DFT results

Calculations on a calcium–zirconium defect pair (CaAl–ZrAl) in AlN (aluminum nitride) (charge -1, spin 1/2, about Cs symmetry, nucleus: N with 3 Al at 1.88 Å and 1 Zr at 2.15 Å, 2.15 Å from the atom with the most spin) with DD-PBE0 on HSE06 geometries yield an isotropic ¹⁴N hyperfine coupling a of -1.36 MHz, an axial ¹⁴N hyperfine coupling b (A∥ = a + 2b) of 1.86 MHz, a quadrupole coupling eQVzz/h of ¹⁴N of -0.79 MHz and a net spin on the atom (in its Voronoi cell) of 0.051 electrons.